Simulation summary

Compound & Space group & System & Functional & Remark & Result \\
\hline
diamond cubic Si & Fd$\bar{3}$m & boron–vacancy pair (B$_\text{Si}$–Va$_\text{Si}$), in the lowest form on its migration path & r²SCAN & a rival form or path lies close; this method missed its lab check & Ω$_{rel}$ for q = -1 with E$_{F}$ at the valence-band maximum -20.9 Å³; relaxation volume ΔV$_{rel}$ of the -1 charge state, Fermi energy at the conduction band edge -18.1 Å³ \\
bilayer van der Waals heterostructure of HfSe$_{2}$ on ZrSe$_{2}$ with parallel AbC AbC stacking & - & sites lettered from the bottom, anions in capitals, strained to a common lattice & optB86b-vdW & not checked against measurements; sensitive to the choice of valence shells & vertical separation between the closest atomic planes of neighboring layers 2.996 angstrom \\
bond cleavage in Mo(CO)6* yielding Mo(CO)5* and CO* on a hexagonal MoSi2(10-11) surface terminated by Si atoms & - & - & harmonic transition-state theory on optB88-vdW//rev-vdW-DF2 & the same calculation in rev-vdW-DF2 missed its lab check on barriers; the surface itself rearranges & log10 of the reverse rate constant in s⁻¹ at 300 °C, per site at unit coverages -5.5 \\
reaction Ru(C6H6)(chd)(g) + 12 (CH3)2NNH2(g) → Ru(s) + 12 CH3NCH2(g) + 12 HCN(g) + 19 H2(g) & - & chd: 1,3-cyclohexadiene & ωB97M(2) with measured sublimation enthalpies & the same calculation in ωB97M-V missed its lab check & reaction enthalpy at 298 K 15.16 eV \\